First-principles data

| compound | space group | method | result |
|---|---|---|---|
| In2Au5 | C2/m | r2SCAN | real permittivity ε′ at 633 nm -22; imaginary part of the relative permittivity at 633 nm 19 |
| C16H9ClO4 | P-1 | r2SCAN+rVV10 | electron effective mass m* 8.30 m₀ |
| Pt2NiLa4 | C2/m | r2SCAN | Im ε_inter at ħω = 0.5 eV 61; Im ε_inter at ħω = 0.75 eV 50; Im ε_inter at ħω = 1 eV 35; Im ε_inter at ħω = 1.25 eV 26; Im ε_inter at ħω = 1.5 eV 20; Im ε_inter at ħω = 2 eV 16 |
| AgCaSr | Pnma | r2SCAN | silver 4d occupation number per atom 9.9; Ag 4d-band center vs. EF (occupied states) -4.96 eV |
| ZnAu4Mg2La | R-3m | r2SCAN | cell volume per atom 20.1 A^3/atom |
| C8H4Cu2IN5 | C2/c | r2SCAN+rVV10 | cell volume per atom 12.3 A^3/atom |
| V3CrRh6 | P21/m | r2SCAN | average atomic basin volume of vanadium from Bader analysis 9.6 Å3; average atomic basin volume of chromium from Bader analysis 10.3 Å3; average atomic basin volume of rhodium from Bader analysis 16.0 Å3 |
| LaLiRb2Br6 | P21/c | r2SCAN+rVV10 | ΔE(VB1–VB2) 0.00 eV |